Simulation summary

O<sub>3</sub>TaZn(1 0 2) surface [P-1] by r2SCAN meta-GGA -> surface energy γ 0.62 J/m²
tricalcium aluminate(3-1-21) surface [R3] by r2SCAN+rVV10 -> surface energy γ 1.43 J/m²
Nb<sub>7</sub>Ti(1 0 0) surface [I4/mmm] by DFT-LDA -> surface energy γ 2.33 J/m²
Ca<sub>2</sub>Rh<sub>3</sub>Sn<sub>5</sub>(0 2 1) surface [Cmc2<sub>1</sub>] by r2SCAN meta-GGA -> surface energy γ 0.90 J/m²